{"compound": "Ba6MgAu", "space_group": "I4/mmm", "method": "DFT-HSE06", "bulk modulus K [GPa]": 12}
{"compound": "Co9Cu5", "space_group": "Amm2", "method": "MEAM (force field)", "bulk modulus K [GPa]": 171}
{"compound": "Au4In", "space_group": "I4/m", "method": "DFT-HSE06", "bulk modulus K [GPa]": 127}
{"compound": "CoIrZr2", "space_group": "#166", "method": "MACE-MPA-0 (machine-learned potential)", "bulk modulus K [GPa]": 159}
{"compound": "Ga2In2S3Te", "space_group": "#6", "method": "PET-OMat-S (machine-learned potential)", "remark": "doubtful: it relaxed to a cell whose proportions differ from the given one's by over 8%", "bulk modulus K [GPa]": 16}
{"compound": "MnSbSr", "space_group": "#129", "system": "at 4.5 GPa", "method": "DFT-r2SCAN", "bulk modulus K [GPa]": 64}
{"compound": "CdCl12Cs4In2", "space_group": "#166", "method": "PET-OMAD-S (machine-learned potential)", "bulk modulus K [GPa]": 17}
{"compound": "AlAs2In2Sb", "space_group": "#164", "method": "PET-OMAD-S (machine-learned potential)", "bulk modulus K [GPa]": 64}
{"compound": "AsGa2InP2", "space_group": "#25", "method": "PET-MAD-S 1.6 (machine-learned potential)", "bulk modulus K [GPa]": 68}
{"compound": "Cs2NaBiBr6", "space_group": "Fm-3m", "method": "DFT-r2SCAN", "bulk modulus K [GPa]": 18}
{"compound": "Ta", "space_group": "#229", "method": "LDA+SOC", "bulk modulus K [GPa]": 221, "experimental value": "bulk modulus 190 GPa (298 K)"}
{"compound": "AuPbSb", "space_group": "#216", "method": "DFT-r2SCAN", "bulk modulus K [GPa]": 68}
{"compound": "AgCo2Ge4", "space_group": "#166", "method": "PET-OMat-S (machine-learned potential)", "bulk modulus K [GPa]": 104}
{"compound": "Co2Ni5W5", "space_group": "#12", "method": "PET-OMat-S (machine-learned potential)", "bulk modulus K [GPa]": 243}
{"compound": "CoGe3Pd2Ta3", "space_group": "#38", "method": "MACE-MPA-0 (machine-learned potential)", "bulk modulus K [GPa]": 190}
{"compound": "EuPt", "space_group": "#194", "method": "DFT-PBEsol", "bulk modulus K [GPa]": 80}
{"compound": "KB6", "space_group": "Pm-3m", "method": "PET-MAD-S 1.6 (machine-learned potential)", "bulk modulus K [GPa]": 111}
{"compound": "Hg3S2Se2Zn", "space_group": "#35", "method": "PET-OMat-S+D3(BJ) (machine-learned potential)", "bulk modulus K [GPa]": 54}
{"compound": "Ag2Au4Bi3", "space_group": "#12", "system": "on the lattice of Au4Ag2In3", "method": "PET-OMAD-S (machine-learned potential)", "bulk modulus K [GPa]": 145}
{"compound": "Ni2Si2TiZr", "space_group": "#115", "method": "N12", "bulk modulus K [GPa]": 168}
{"compound": "Co5Ta", "space_group": "#12", "method": "DFT-PBEsol", "bulk modulus K [GPa]": 240}
{"compound": "S2SeY2", "space_group": "#71", "method": "PET-OMAD-S+D3(BJ) (machine-learned potential)", "bulk modulus K [GPa]": 50}
{"compound": "InPdSr", "space_group": "#189", "method": "DFT-PBEsol", "bulk modulus K [GPa]": 61}
{"compound": "Co6Fe5Ga", "space_group": "#65", "method": "MACE-MPA-0 (machine-learned potential)", "bulk modulus K [GPa]": 206}
{"compound": "Mg2AuAlTe4", "space_group": "I-42m", "method": "vdW-DF-cx", "bulk modulus K [GPa]": 43}
{"compound": "NbSnS3Se", "space_group": "P3m1", "method": "rVV10", "bulk modulus K [GPa]": 41}
{"compound": "Se2Sn2TiZr", "space_group": "#99", "method": "DFT-PBEsol", "bulk modulus K [GPa]": 103}
{"compound": "Co4Pt5", "space_group": "I4/mmm", "method": "PET-OMat-S (machine-learned potential)", "bulk modulus K [GPa]": 180}
{"compound": "H6PbSr", "space_group": "#148", "method": "DFT-r2SCAN", "bulk modulus K [GPa]": 31}
{"compound": "CsNa2Bi", "space_group": "Fm-3m", "method": "DFT (LDA)", "bulk modulus K [GPa]": 20}
{"compound": "C2FeSc", "space_group": "#129", "method": "DFT-r2SCAN", "remark": "doubtful", "bulk modulus K [GPa]": 172}
{"compound": "Al4As3InSb2", "space_group": "#119", "method": "DFT (LDA)", "bulk modulus K [GPa]": 63}